Simulation summary

formula	symmetry	system	theory	remark	combined contribution of all hydrogen atoms to the net spin magnetisation [electrons]	combined contribution of all hafnium atoms to the net spin magnetisation [electrons]	combined contribution of all indium atoms to the net spin magnetisation [electrons]	combined contribution of all oxygen atoms to the net spin magnetisation [electrons]
monoclinic hafnium(IV) oxide	P2_1/c, #14	complex of Hf-site In and the H interstitial (In_Hf–H_i), charge state -1, total spin 1/2, approximate point group C1	PBEsol on HSE06 geometries	this charge is never the stable one	0.01	0.62	0.00	0.36